Computed values

## ScICl (P1), P1 order
r2SCAN+D3(BJ) results
computed band gap: 0.0 eV

## PbTiGe2O7 (C2, no. 5)
DFT-PBEsol results
hole mass (harmonic mean over directions): 1.556 m_e

## Cs4Mg2SnSi (Amm2, no. 38)
PBE0-1/3 results
computed smallest direct gap: 1.605 eV

## SbP3Se6 (P21/m, no. 11)
r2SCAN+D3(BJ) results
mean distance from the P site to its first shell of neighbours: 2.607 Å

## Pt2Ni (Cmcm)
BLYP results
net moment: 0.4 μB/atom

## SrCaIrRh3 (R3m, no. 160), (11-20) biaxial strain, ε = +1%
vdW-DF results
density of states within about 0.2 eV of the Fermi level: 1.052 states/eV per atom

## V4MnRu (P4/mmm)
DFT-PBEsol results
density of states within about 0.2 eV of the Fermi level: 0.622 states/eV per atom

## Ru4Pd4Ni (I4/mmm, no. 139)
MACE-MPA-0 (machine-learned potential) results
lowest optical phonon at the zone centre (negative if imaginary): 94.36 cm⁻¹

## BaMg2P2O8 (P-3, no. 147), (0001) biaxial strain, ε = -3%
DFT-HSE06 results
computed band gap: 6.8 eV

## Sn2N2Se (P63/mmc)
DFT-PBEsol results
lowest optical phonon at the zone centre (negative if imaginary): -40.61 cm⁻¹

## AgCuIn (P-6m2, no. 187), pressure: 3 GPa
DFT (LDA) results
density of states within about 0.4 eV of the Fermi level: 0.234 states/eV per atom

## Rh7Li (Fm-3m, no. 225)
RPA@r2SCAN results
energy of formation: 0.0 eV/atom